Simulation summary

Hf2Ti4SiGeO16 (Immm, No. 71) was studied in r²SCAN, where its heat of formation equals -3.19 eV/atom.
Ru2Co3 (Immm, No. 71) was studied in DFT-LDA (remark: doubtful: it includes the strain energy of another functional's geometry), where its heat of formation equals 0.20 eV/atom.
Within DFT-LDA, Ba3W2O9 (R-3c) (remark: doubtful: it includes the strain energy of another functional's geometry) is found to have a heat of formation of -3.04 eV/atom.
CaY2O2 (I4/mmm, No. 139) was studied in DFT-LDA (remark: doubtful: it includes the strain energy of another functional's geometry), where its heat of formation equals -2.52 eV/atom.
Mg2Lu Laves phase was studied in GGA-PBEsol, where its heat of formation equals -0.02 eV/atom.
HfNi2Te3 (C2/m, No. 12) was studied in r²SCAN+rVV10, where its heat of formation equals -0.50 eV/atom.
SrPb2I2Br4 (Pm, No. 6) was studied in PET-OMat-S (machine-learned potential) (remark: doubtful: it includes the strain energy of another functional's geometry), where its heat of formation equals -1.34 eV/atom.
HfMoN2 (Pnma, No. 62) was studied in PET-OMAD-S (machine-learned potential), where its heat of formation equals -1.31 eV/atom.
MnFe2Co2 (P-1) was studied in r²SCAN (remark: doubtful: it includes the strain energy of another functional's geometry), where its heat of formation equals -0.05 eV/atom.
A sheet of WMo2Se4Te2 (Cm) (1 layer) was studied in DFT-LDA (remark: doubtful: it includes the strain energy of another functional's geometry), where its heat of formation equals -0.39 eV/atom.
Within HSE, Fe6Mn2Co (R-3, No. 148) (remark: doubtful) is found to have a heat of formation of -0.01 eV/atom.
Within r²SCAN, RbK2ReO4 (I-4) is found to have a heat of formation of -1.80 eV/atom.